DFT results

When a Ga atom (bonded to 4 O; 3.67 Å from the defect) at an O vacancy (charge 0; the missing O was bonded to 3 Ga; nearest metals Ga at 1.5 Å, Ga at 1.7 Å, Ga at 2.4 Å, Ga at 3.1 Å and Ga at 3.4 Å) in amorphous Ga-Zn mixed oxide with a molar Ga-to-Zn ratio of 5:1 is calculated with r²SCAN (remark: such values missed their lab check; a learned potential made the glass), the gallium-71 quadrupolar coupling C_Q is 7.7 MHz and the asymmetry ηQ of the quadrupole coupling tensor is 0.84.
When a stack of two MoSSe monolayers with opposing dipoles (Se-Mo-S/S-Mo-Se) in the AbA BcB arrangement (compressive normal stress of 4 GPa across the layers, letters run bottom to top, capital letters denote anions) is calculated with rev-vdW-DF2 (remark: not checked against measurements; sensitive to the choice of valence shells), the interlayer separation measured between the facing planes of atoms is 2.663 angstrom.
When W on Ir's site at the 1/2⟨110⟩ 60° dislocation in cubic iridium (Fm3̄m) (slip vector 1/2⟨110⟩ on (111), line sense along ⟨110⟩, one defect per 8.1 Å of dislocation length) is calculated with r2SCAN on PBEsol geometries (remark: this method missed its lab check in other metals), the defect–dislocation binding energy, positive for attraction is 0.46 eV.
We ran r²SCAN on the recoil ejection of TiO from the surface of TiN(100) in which 2.8 N per nm² have been replaced by O, from an initially bare slab (kick along the outward surface normal applied to TiO as a unit, bridging ligands included, 3 Ti-N, 1 Ti-O and 4 O-Ti surface bonds, Ti 0.22 Å beneath the topmost atom, 0.71 nm² supercell, T = 0 K) and found that its average Ti-N bond length to the surface before the kick is 2.02 angstrom, its Ti–O bond length to the surface before the recoil is 2.19 angstrom, its average O-Ti bond length to the surface before the kick is 2.22 angstrom, its Ti-O bond distance internal to the group, pre-kick is 2.19 angstrom, its net Bader charge on the group before the kick is 0.32 e and its pre-kick Bader charge of the kicked Ti is 1.74 e.
When the reaction AsH2C(CH3)3(g) → AsHC(CH3)3* + H* (dissociative adsorption; AsHC(CH3)3 goes to the In atom and H to the Sb atom) at two bonded surface atoms (bare In and bare Sb) on clean InSb(110) (1.80 nm² cell) is calculated with ωB97M-V//r2SCAN+rVV10 (remark: not checked against measurements), the ΔE_ads before reaction (negative if bound) is -0.97 eV and the reaction energy ΔE, separated reactants → product is -0.65 eV.
When Ti substituting for Cu at the coincidence interface of Al-terminated θ-CuAl2(001) with Ti(0001) (solute substituted into the most open Cu site, one per 1.08 nm², 3:15 surface cells matched, rotation angle 15°, Ti strains 0.1% and -3.6%) is calculated with r²SCAN (remark: not checked against measurements; an idealized interface, with no sites tried inside the Ti; the partner has distorted; the host has moments that may be an artifact; the interface was relaxed in a higher electronic state), the energy change on moving the solute from a substitutional site in bulk CuAl₂ to the segregation site is -1.29 eV.
When Zr on the Ga site paired with a H interstitial in monoclinic gallia (charge-state-specific ground-state geometry) is calculated with r²SCAN (remark: the pair may not be bound; not checked against measurements), the relaxation volume of the defect with charge +2, electron chemical potential at the VBM is 11.5 Å^3, the relaxation volume ΔV_rel of the +2 charge state, Fermi energy at the conduction band edge is 25.9 Å^3, the dE_f/dε_∥ ((001) biaxial strain, tension positive, charge state +2, EF = E_VBM) is -174 meV/% and the ∂E_form/∂ε for [100] uniaxial loading with free lateral relaxation, tensile strain positive, charge +2, Fermi energy at the VBM is -31 meV/%.
When an O atom (bonded to 1 In and 2 Ga at 1.82 to 2.14 Å) in amorphous multicomponent oxide with In, Ga and Zn cations in a mole ratio of 1:4:1 (pristine, quenched model 6) is calculated with LAK on r2SCAN geometries (remark: such values missed their lab check; a learned potential made the glass), the nuclear quadrupole coupling constant C_Q of ¹⁷O is 5.64 MHz.
We ran HSE06 on r2SCAN geometries on an O atom (neighbours Zn at 1.87 Å (which has 4 O), Ga at 1.90 Å (3 O), In at 2.04 Å (5 O); 3.27 Å from the defect) at an O vacancy (charge 0; the missing O was bonded to 2 Ga and 1 Zn; nearest metals Zn at 1.6 Å, Ga at 1.7 Å, Ga at 2.3 Å, Ga at 2.8 Å and Zn at 3.7 Å) in amorphous multicomponent oxide with In, Ga and Zn cations in a mole ratio of 1:2:1 (remark: such values missed their lab check; a learned potential made the glass) and found that its nuclear quadrupole coupling constant C_Q of ¹⁷O is 6.32 MHz and its asymmetry ηQ of the quadrupole coupling tensor is 0.45.
We ran r2SCAN-D4/SMD//B3LYP-D4 on the reaction of ClO⁻ with SiHF-Si in aqueous solution (Si-Si bond oxidation, (100)-like edge of a Si10 cage cluster capped with H) (stepwise oxidative pathway, 1 M etchant, 3 added explicit waters) (remark: this method missed its lab check; the change with temperature is unreliable; only the oxidant's O transfer was searched, and its Cl transfer may be much faster) and found that its log10(k_Eyring/s⁻¹) per bond at 80 °C with 1 mol/L etchant is 5.2.
We ran r²SCAN on sodium in place of an ruthenium atom in amorphous Ru₅₀Ti₅₀ (avg. over sites) (remark: a learned potential made the glass) and found that its Bader effective charge of Na, positive for electron loss is 0.70 e, its volume enclosed by the zero-flux surfaces around Na is 7.1 Å^3, its atomic magnetic moment of Na is 0 μ_B and its distance between Na and the closest atom is 2.64 angstrom.
When TaH(NH3)Cp2 adsorbed on N-terminated ε-TaN(10-11) is calculated with rev-vdW-DF2 (remark: an adsorbate's ring lies on the surface, and has nearly left its metal), the maximum Ta-H bond length within the adsorbate is 2.02 angstrom, the d_C–H of the adsorbed species is 1.15 angstrom and the d_Ta–N of the adsorbed species is 2.31 angstrom.
We ran rev-vdW-DF2 on SiH₃ adsorbed on Rh(211) already carrying 3.7 Si adatoms per square nanometre (simulation cell of 1.07 nm² in the surface plane) (remark: an adsorbed state may be short-lived) and found that its sum of net atomic Bader charges over the adsorbate is 0.60 e, its work function shift upon adsorption is -0.22 eV and its maximum harmonic vibrational wavenumber of the adsorbate is 2140 1/cm.
When BAs:Sn (F-43m, [Sn] = 2.3×10²¹ cm⁻³, 6.25% of the B sublattice) (periodic dopants in the neutral charge state, lattice vectors of the r2SCAN-relaxed undoped host, spin-orbit effects omitted) is calculated with TASK on r2SCAN geometries (remark: not checked against measurements), the rigid-band Fermi level above the CBM of the pristine host at the same electron density is 0.464 eV and the DOS at the Fermi level in the rigid-band approximation (undoped host, same electron density) is 8.9e+21 per eV per cm³.
When the entrance-channel complex of the gas-phase WO(OH)₂F₂ + H₂O → WO(OH)₃F + HF protolysis (spin multiplicity 1) is calculated with ωB97X-D3(BJ), the scissile W–F bond distance is 1.90 angstrom, the Mayer bond order of the W–F bond broken in the reaction is 0.94, the scissile H–O bond distance is 0.97 angstrom, the Mayer bond order of the H–O bond broken in the reaction is 0.96, the W-O bond distance (bond that forms during the reaction) is 2.42 angstrom and the Mayer bond order of the W–O bond formed in the reaction is 0.26.
When an ordered monolayer of the carboxylic acid C13H26O2 (R-COOH → RCOO* + H*, R = dodecyl, H* on a surface anion) on unfunctionalized RuO₂(110) (3.4 molecules/nm², 2 per cell) is calculated with rev-vdW-DF2 (remark: r2SCAN+rVV10's magnetism here may be an artefact; without spin, though the layer may be magnetic), the gauche defect count of the molecular tails is 0 per cell, the mean count of surface attachment bonds is 1.5 per molecule and the average O–Ru bond length (molecule–surface) is 2.08 angstrom.